MnFeO3 (manganese iron oxide) (C2, no. 5) / r2SCAN+U / density 5.19 g cm⁻³ / decomposition energy ΔEd (compound minus competing phases) 41 meV atom⁻¹ [expt.: MnFeO3 (bixbyite, Ia-3): density 4.945 g/cm³]
Li5Nd3C2 (lithium neodymium carbide) (P4/mmm, no. 123) / r2SCAN+rVV10 / density 3.49 g cm⁻³ / density of states at the Fermi level 0.621 per eV per atom
cubic BAs / r2SCAN+rVV10 / density 5.23 g cm⁻³ / decomposition energy ΔEd (compound minus competing phases) 7 meV atom⁻¹ / atomisation energy per atom 4.80 eV per atom [expt.: density 5.22 g/cm³]
Rb2WO4 (rubidium tungsten oxide) (C2/m, no. 12) / DFT-PBE / density 4.60 g cm⁻³ / decomposition energy ΔEd (compound minus competing phases) -151 meV atom⁻¹ / atomisation energy per atom 5.42 eV per atom